Simulation summary

formula & space group & functional & result \\
\hline
Mn3 Ni2 O8 & #31 & r2SCAN+U & electrons per atom (filled shells, Ni 3d) 8.1; band centre from the valence band top (filled shells, Ni 3d) -2.71 eV; electrons per atom (filled shells, Mn 3d) 4.8; band centre from the valence band top (filled shells, Mn 3d) -3.98 eV; electrons per atom (filled shells, O 2p) 5.0; band centre from the valence band top (filled shells, O 2p) -3.21 eV \\
SrSiP2 & C2/c & r2SCAN meta-GGA & electrons per atom (filled shells, Si 3p) 2.4; electrons per atom (filled shells, P 3p) 4.2; band centre from the valence band top (filled shells, P 3p) -2.30 eV \\
Ge1 Ir1 Si1 Y2 & #12 & r2SCAN meta-GGA & electrons per atom (filled shells, Y 4d) 2.1; band centre from the Fermi level (filled shells, Y 4d) -2.48 eV; electrons per atom (filled shells, Ir 5d) 8.1; band centre from the Fermi level (filled shells, Ir 5d) -3.35 eV; electrons per atom (filled shells, Ge 4s) 1.3; band centre from the Fermi level (filled shells, Ge 4s) -8.88 eV \\
Co1 La6 Pt1 Rh2 & #146 & r2SCAN meta-GGA & electrons per atom (filled shells, La 5d) 2.1; band centre from the Fermi level (filled shells, La 5d) -2.01 eV; electrons per atom (filled shells, La 4f) 0.2; band centre from the Fermi level (filled shells, La 4f) -1.96 eV; electrons per atom (filled shells, Co 3d) 8.0; band centre from the Fermi level (filled shells, Co 3d) -1.53 eV \\